{"formula": "Zr6CoZn5", "sg": "Immm", "xc": "r²SCAN", "density of states at the Fermi level [per eV per atom]": 0.53}
{"formula": "cubic SrLa12Co6", "sg": "Im-3", "xc": "r²SCAN", "density of states at the Fermi level [per eV per atom]": 0.78}
{"formula": "orthorhombic SrMgGa3", "sg": "Cmcm", "xc": "r²SCAN", "density of states at the Fermi level [per eV per atom]": 0.35}
{"formula": "rhombohedral Zr2Co3Ni", "sg": "R-3m", "xc": "r²SCAN", "density of states at the Fermi level [per eV per atom]": 0.86}
{"formula": "monoclinic Ag4Cu2F9", "sg": "C2/c", "xc": "r2SCAN+U", "density of states at the Fermi level [per eV per atom]": 0.34}
{"formula": "Mg6Zn2Al", "sg": "Immm", "xc": "r²SCAN", "density of states at the Fermi level [per eV per atom]": 0.34}
{"formula": "monoclinic AgCuSe4", "sg": "P2/c", "xc": "r²SCAN", "density of states at the Fermi level [per eV per atom]": 0.098}
{"formula": "orthorhombic LaNi4In", "sg": "Cmmm", "xc": "r²SCAN", "density of states at the Fermi level [per eV per atom]": 0.51}
{"formula": "GdFe4Al8", "sg": "I4/mmm", "xc": "r²SCAN", "density of states at the Fermi level [per eV per atom]": 0.46}
{"formula": "MnTa2Te4", "sg": "C2/m", "xc": "r²SCAN", "density of states at the Fermi level [per eV per atom]": 0.30}
{"formula": "orthorhombic SrCu2Zn", "sg": "Pmmn", "xc": "r²SCAN", "density of states at the Fermi level [per eV per atom]": 0.47}
{"formula": "NbRh3Zn2", "sg": "P4/mmm", "xc": "r²SCAN", "density of states at the Fermi level [per eV per atom]": 0.45}
{"formula": "monoclinic Ti4Ta2Al3N3", "sg": "C2/c", "xc": "r²SCAN", "density of states at the Fermi level [per eV per atom]": 0.29}
{"formula": "MgNi2-type ScFe2", "xc": "r²SCAN", "density of states at the Fermi level [per eV per atom]": 0.60}
{"formula": "RbB6", "sg": "Pm-3m", "xc": "r²SCAN", "density of states at the Fermi level [per eV per atom]": 0.19}
{"formula": "orthorhombic Fe2Rh5Al", "sg": "Pbam", "xc": "r²SCAN", "density of states at the Fermi level [per eV per atom]": 0.58}
{"formula": "triclinic Ti3Se5", "sg": "P-1", "xc": "r²SCAN", "density of states at the Fermi level [per eV per atom]": 0.46}
{"formula": "tetragonal Hf5MnCo4", "sg": "P4/mmm", "xc": "r²SCAN", "density of states at the Fermi level [per eV per atom]": 0.45}
{"formula": "rhombohedral La4MgAl2", "sg": "R-3m", "xc": "r²SCAN", "density of states at the Fermi level [per eV per atom]": 0.97}
{"formula": "Ti3Ni12Ga", "sg": "P-6m2", "xc": "r²SCAN", "density of states at the Fermi level [per eV per atom]": 0.52}
{"formula": "monoclinic La4IrSn", "sg": "C2/c", "xc": "r²SCAN", "density of states at the Fermi level [per eV per atom]": 0.84}
{"formula": "tetragonal Zr5Ge2Te", "sg": "I4/mcm", "xc": "r²SCAN", "density of states at the Fermi level [per eV per atom]": 0.57}
{"formula": "LaGaSi", "sg": "P3m1", "xc": "r²SCAN", "density of states at the Fermi level [per eV per atom]": 0.24}
{"formula": "NaEuPd2Sn4", "sg": "Amm2", "xc": "r²SCAN", "density of states at the Fermi level [per eV per atom]": 0.43}